With DFT (PBEsol), we obtain for the Cd_Ta defect in tetragonal ditantalum silicide (space group I4/mcm, no. 140) (1-in-16 replacement) an energy of substitution of 2.3 eV.

With HSE06 hybrid DFT, we obtain for the Se_Cl defect in monoclinic Ba4As2ClI (space group P2/m, no. 10) (1-in-4 replacement) a calculated largest Eg near the Fermi energy of 1.121 eV, a calculated energy gap between occupied and unoccupied states of 0.569 eV, a M_tot per cell of 1 μ_B and a largest on-site spin moment of 0.516 μ_B.

Calculations on the Sr_Ca defect in tetragonal Ca2RhAgN (space group P4/mmm, no. 123) (1-in-12 replacement) with DFT (PBEsol) yield an energy of substitution of 0.3 eV.

With r2SCAN meta-GGA, we obtain for the neutral Al_As defect in tetragonal Ga4AlP4As (space group I-4m2, no. 119) (simulation box of 50 atoms) a mean outward relaxation of the nearest neighbours around the defect of 0.044 Å and a max. displacement of host atoms of 0.125 Å.